First-principles data

- anatase TiO2 co-doped with 1 Ga and 1 Sb on Ti sites per 8 formula units, most stable configuration found, cell and ions fully relaxed, P-42m symmetry, ideal anatase axes (a ≤ b), single-domain response at fixed strain, T = 0 K: GGA-PBEsol (remark: the same calculation in r2SCAN+rVV10 missed its lab check) large-signal permittivity along b over ±1 MV/cm 43.3, induced polarisation along the b axis at 1 MV/cm 3.75 μC/cm2, b-axis energy storage density (ESD) at 1 MV/cm 1.86 J/cm³
- B1 MgO with 1 substitutional Be on the Mg sublattice per 16-formula-unit supercell, (111) film at -1% biaxial strain, space group Cm, pseudocubic axes a ≤ b ≤ c, single domain at 0 K and fixed strain: GGA-PBEsol (remark: not checked against measurements; r2SCAN+rVV10 misses the rise in permittivity seen in real (Be,Mg)O films) ΔD/(ε0 ΔE) normal to the film between E = ±1 MV/cm 10.8, out-of-plane polarization change ΔP⊥ under a field of 1 MV/cm applied in the stiffer sense 0.87 μC/cm2, energy density ∫E dP on charging to 1 MV/cm in the stiffer of the two out-of-plane directions 0.43 J/cm³
- a (101) superlattice of rutile TiO2 and SnO2, 2 and 1 cation planes in turn, stress-free, space group P21/c, the ideal rutile cell's axes, single domain at 0 K and fixed strain: r2SCAN+rVV10 with PBEsol's Born charges and ε∞ (remark: this method missed its lab check; the rutile cell can't hold a distortion that may lower it; undoped rutile TiO2 comes out much too soft) out-of-plane dielectric constant between fields of ±1 MV/cm 30.6, out-of-plane polarisation induced by a field of 1 MV/cm 2.62 μC/cm2, energy storage density at 1 MV/cm perpendicular to the layers 1.30 J/cm³
- La-substituted rutile TiO2 (8-f.u. supercell, 2 La_Ti, 1 oxygen vacancy), most stable arrangement found, (001)-oriented film, -2% in-plane biaxial strain, P1 symmetry, axes of the ideal rutile cell, a ≤ b, monodomain, clamped-cell response at 0 K: r2SCAN+rVV10 with PBEsol's Born charges and ε∞ (remark: this method missed its lab check; the rutile cell is partly reconstructed; undoped rutile TiO2 comes out much too soft) ΔD/(ε0 ΔE) normal to the film between E = ±1 MV/cm 25.7, out-of-plane induced polarization at 1 MV/cm 2.19 μC/cm2, ESD (1 MV/cm, field normal to film) 1.09 J/cm³
- perovskite-type KTaO3, (001) film at 0% biaxial strain, space group Pm-3m, pseudocubic axes a ≤ b, single domain at 0 K and fixed strain: LDA (remark: the same calculation in r2SCAN+rVV10 missed its lab check; the soft mode is very sensitive to the pseudopotentials) ΔD/(ε0 ΔE) normal to the film between E = ±1 MV/cm 119, out-of-plane induced polarization at 1 MV/cm 10.49 μC/cm2, ESD (1 MV/cm, field normal to film) 4.56 J/cm³
- Zr-substituted anatase TiO2 (6 Zr on Ti sites per 8 formula units), one quasi-random supercell, fully relaxed lattice, P-1 symmetry, parent anatase axes a ≤ b, monodomain response at 0 K and fixed strain: r2SCAN+rVV10 with PBEsol's Born charges and ε∞ (remark: this method missed its lab check) large-signal permittivity along b over ±1 MV/cm 26.4, induced polarisation along the b axis at 1 MV/cm 2.25 μC/cm2, b-axis energy storage density (ESD) at 1 MV/cm 1.12 J/cm³
- Ruddlesden-Popper-type Sr2TiO4 in which Sr is partly replaced by La and Na (2 and 2, respectively, per 4 formula units), lowest arrangement found, stress-free, space group Cmm2, the ideal Ruddlesden-Popper cell's axes a ≤ b, single domain at 0 K and fixed strain: GGA-PBEsol (remark: the same calculation in r2SCAN+rVV10 missed its lab check) large-signal permittivity along a over ±1 MV/cm 50.2, polarization change ΔP along a under an applied field of 1 MV/cm 4.36 μC/cm2, energy storage density at 1 MV/cm along the a axis 2.16 J/cm³
- perovskite SrTiO3 with 1 Mg for Ti and 2 Ta for Ti in 8 formula units, lowest arrangement found, stress-free, space group P1, pseudocubic axes a ≤ b ≤ c, single domain at 0 K and fixed strain: r2SCAN+rVV10 with PBEsol's Born charges and ε∞ (remark: this method missed its lab check; seems to include a switch that may be irreversible; the cell is polar, so this may be a frozen ferroelectric's response; its symmetry isn't settled; omits the quantum motion that keeps real SrTiO3 non-polar) large-signal permittivity along b over ±1 MV/cm 151, induced dipole moment per unit volume along b at 1 MV/cm (dielectrically stiffer sense) 10.38 μC/cm2, Wst (1 MV/cm, E ∥ b, stiffer sense) 4.02 J/cm³, field-induced polarization at 1 MV/cm along b in the softer sense 16.15 μC/cm2, stored energy density U under an electric field of 1 MV/cm in the more polarizable sense along b 4.00 J/cm³
- La-substituted rutile TiO2 with interstitial hydrogen (8-f.u. supercell, 2 La_Ti, 2 H_i), lowest-energy arrangement identified, unstressed, P1, a ≤ b in the ideal rutile setting, single-domain constant-strain response at 0 K: GGA-PBEsol (remark: the same calculation in r2SCAN+rVV10 missed its lab check; the rutile cell is probably only metastable; the rutile cell is partly reconstructed; functionals disagree on whether it's polar; the cell is polar, so this may be a frozen ferroelectric's response; undoped rutile TiO2 comes out much too soft) effective k value along c over ±1 MV/cm 36.2, P_ind (1 MV/cm, c axis, stiffer polarity) 2.99 μC/cm2, electrostatic energy density stored under a c-axis field of 1 MV/cm in the stiffer sense 1.47 J/cm³, P(1 MV/cm) − P(0) along c in the softer sense 3.24 μC/cm2, ESD at 1 MV/cm (along c, softer polarity) 1.63 J/cm³
- perovskite SrTiO3 with 1 Ba for Sr in 4 formula units, (111) film at +2% biaxial strain, space group Pm, pseudocubic axes a ≤ b ≤ c, single domain at 0 K and fixed strain: LDA (remark: the same calculation in r2SCAN+rVV10 missed its lab check; for one orientation of the dopants; seems to include a switch that may be irreversible; the cell is polar, so this may be a frozen ferroelectric's response; its symmetry isn't settled; omits the quantum motion that keeps real SrTiO3 non-polar) ΔD/(ε0 ΔE) normal to the film between E = ±1 MV/cm 267, out-of-plane polarization change ΔP⊥ under a field of 1 MV/cm applied in the stiffer sense 8.63 μC/cm2, energy density ∫E dP on charging to 1 MV/cm in the stiffer of the two out-of-plane directions 4.44 J/cm³
- anatase TiO2 co-doped with 1 Lu substituting for Ti and 1 interstitial H per 8 formula units, lowest-energy configuration found, relaxed at zero stress, space group Cm, ideal anatase axes a ≤ b, single domain, clamped, 0 K: r2SCAN+rVV10 with PBEsol's Born charges and ε∞ (remark: this method missed its lab check; the cell is polar, so this may be a frozen ferroelectric's response) large-signal permittivity along b over ±1 MV/cm 65.2, induced dipole moment per unit volume along b at 1 MV/cm (dielectrically stiffer sense) 5.46 μC/cm2, Wst (1 MV/cm, E ∥ b, stiffer sense) 2.53 J/cm³, field-induced polarization at 1 MV/cm along b in the softer sense 5.91 μC/cm2, stored energy density U under an electric field of 1 MV/cm in the more polarizable sense along b 2.76 J/cm³
- rutile TiO2 supercell (8 formula units) with 1 Sc and 1 P substituting for Ti atoms, stress-free monoclinic cell (Cm), most stable ordering examined, axes of the rutile prototype with a ≤ b, constant-strain values for one domain at 0 K: LDA (remark: the same calculation in r2SCAN+rVV10 missed its lab check; the cell is polar, so this may be a frozen ferroelectric's response; undoped rutile TiO2 comes out much too soft) large-signal permittivity along b over ±1 MV/cm 90.6, induced dipole moment per unit volume along b at 1 MV/cm (dielectrically stiffer sense) 7.69 μC/cm2, Wst (1 MV/cm, E ∥ b, stiffer sense) 3.69 J/cm³, field-induced polarization at 1 MV/cm along b in the softer sense 8.17 μC/cm2, stored energy density U under an electric field of 1 MV/cm in the more polarizable sense along b 3.94 J/cm³
- TiO2 in the rutile structure, (101) film strained 25% of the way to the lattice of SnO2, space group P1, the ideal rutile cell's axes, single domain at 0 K and fixed strain: r2SCAN+rVV10 with PBEsol's Born charges and ε∞ (remark: this method missed its lab check; its symmetry isn't settled; undoped rutile TiO2 comes out much too soft) ΔD/(ε0 ΔE) normal to the film between E = ±1 MV/cm 313, out-of-plane polarization change ΔP⊥ under a field of 1 MV/cm applied in the stiffer sense 27.51 μC/cm2, energy density ∫E dP on charging to 1 MV/cm in the stiffer of the two out-of-plane directions 11.66 J/cm³
- anatase TiO2 co-doped with 2 La substituting for Ti and 2 interstitial Li per 8 formula units, most stable configuration found, cell and ions fully relaxed, P-1 symmetry, ideal anatase axes (a ≤ b), single-domain response at fixed strain, T = 0 K: GGA-PBEsol (remark: the same calculation in r2SCAN+rVV10 missed its lab check; the anatase cell is partly reconstructed) large-signal permittivity along a over ±1 MV/cm 54.9, polarization change ΔP along a under an applied field of 1 MV/cm 4.77 μC/cm2, energy storage density at 1 MV/cm along the a axis 2.41 J/cm³
- TiO2 in the rutile structure, (101) film at +1% biaxial strain, space group P1, the ideal rutile cell's axes, single domain at 0 K and fixed strain: r2SCAN+rVV10 with PBEsol's Born charges and ε∞ (remark: this method missed its lab check; its symmetry isn't settled; undoped rutile TiO2 comes out much too soft) ΔD/(ε0 ΔE) normal to the film between E = ±1 MV/cm 310, out-of-plane polarization change ΔP⊥ under a field of 1 MV/cm applied in the stiffer sense 27.38 μC/cm2, energy density ∫E dP on charging to 1 MV/cm in the stiffer of the two out-of-plane directions 11.52 J/cm³
- anatase TiO2 with 1 Y for Ti and 1 F for O in 8 formula units, lowest arrangement found, stress-free, space group Cm, the ideal anatase cell's axes a ≤ b, single domain at 0 K and fixed strain: LDA (remark: the same calculation in r2SCAN+rVV10 missed its lab check; functionals give different space groups; the cell is polar, so this may be a frozen ferroelectric's response) large-signal permittivity along b over ±1 MV/cm 77.9, induced polarisation along the b axis at 1 MV/cm 6.81 μC/cm2, b-axis energy storage density (ESD) at 1 MV/cm 3.23 J/cm³